TaNi5 [P-62m] (-3% uniaxial strain along [0001]) was studied in r2SCAN+SOC (remark: doubtful: the average over energy may be far from the value at the Fermi level itself, and can even change the other way), where its mean density of states in a window of roughly ±0.2 eV centred on E$_F$ equals 0.718 states/eV per atom.
Within r²SCAN, FeCuS [P4/nmm, no. 129] is found to have a mean density of states in a window of roughly ±0.2 eV centred on E$_F$ of 0.409 states/eV per atom, a Hill-averaged shear modulus G$_H$ of 30.38 GPa, a VRH Young's modulus of 79.16 GPa, an elastic modulus C$_{11}$ of 222.4 GPa, an elastic modulus C$_{12}$ of 35.19 GPa and an elastic modulus C$_{13}$ of 31.16 GPa.
HfNbCN [P4/mmm, no. 123] was studied in HSE06, where its mean density of states in a window of roughly ±0.2 eV centred on E$_F$ equals 0.289 states/eV per atom and its average band velocity magnitude at E$_F$ equals 9.803 10⁵ m/s.
Ti$_4$Mo$_3$Pt [Pmmm, no. 47] was studied in r2SCAN+rVV10, where its mean density of states in a window of roughly ±0.2 eV centred on E$_F$ equals 1.008 states/eV per atom.
BaAgBi [P-6m2] was studied in r²SCAN, where its mean density of states in a window of roughly ±0.2 eV centred on E$_F$ equals 0.048 states/eV per atom.
Within optB88-vdW, BaMgGaSn$_2$ [I$\bar{4}$m2, no. 119] is found to have a mean density of states in a window of roughly ±0.2 eV centred on E$_F$ of 0.450 states/eV per atom.
Within GGA-PBEsol, IrPdCuGa [F-43m] (at 5 GPa) is found to have a mean density of states in a window of roughly ±0.2 eV centred on E$_F$ of 0.346 states/eV per atom and an average band velocity magnitude at E$_F$ of 5.708 10⁵ m/s.
Within PBEsol+SOC, Ag$_2$Au [Cmcm, no. 63] is found to have a mean density of states in a window of roughly ±0.2 eV centred on E$_F$ of 0.294 states/eV per atom.
SrMgCu$_2$Si$_2$ [P$\bar{3}$m1, no. 164] (on the lattice of SrMgPt2Si2) was studied in GGA-PBEsol, where its mean density of states in a window of roughly ±0.2 eV centred on E$_F$ equals 0.414 states/eV per atom, its Drude plasma energy ħω_p averaged over directions equals 4.585 eV, its unscreened plasma energy in the basal plane equals 4.825 eV, its Drude ħω_p (c-axis component) equals 4.062 eV, its orientationally averaged ρλ figure of merit equals 14.98 10⁻¹⁶ Ω m² and its resistivity–mean free path product in the basal plane equals 13.86 10⁻¹⁶ Ω m².
Within LDA, WSi [P4/nmm, no. 129] (-1% uniaxial strain along [100]) is found to have a mean density of states in a window of roughly ±0.2 eV centred on E$_F$ of 0.234 states/eV per atom, an average band velocity magnitude at E$_F$ of 4.861 10⁵ m/s, a strain-induced change in total energy of 1.297 meV/atom and a σ (uniaxial, tension positive) of -3.133 GPa.
HfMoZn$_4$ [F$\bar{4}$3m, no. 216] was studied in HSE06, where its mean density of states in a window of roughly ±0.2 eV centred on E$_F$ equals 0.343 states/eV per atom.
Ta$_2$PtPd [Amm2, no. 38] (on the lattice of Zr2PtPd) was studied in vdW-DF2, where its mean density of states in a window of roughly ±0.2 eV centred on E$_F$ equals 1.542 states/eV per atom and its average band velocity magnitude at E$_F$ equals 2.035 10⁵ m/s.